Computed values

formula, symmetry, method, result
MoO3(SeO2)(NO2), I4cm, r2SCAN+rVV10, density ρ 3.40 g/cm3; energy relative to competing phases 210 meV per atom; cohesive energy 4.27 eV atom⁻¹; total DOS at the Fermi energy 0.27 per eV per atom
BiRuF7, P21, r2SCAN+rVV10, atomic volume 14.5 A^3/atom
ordered K0.5Li0.5O, Cmme, r2SCANh, formation energy -1.33 eV atom⁻¹
GeTaO4, C2/m, r²SCAN, calculated energy band gap 3.82 eV